Calculated properties

crystal, space group, method, result
Hf2Re3Al, P63/mmc, DFT-r2SCAN, bulk modulus B 236 GPa
Sb10F29, Cm, r2SCAN+rVV10, computed band-gap energy 2.63 eV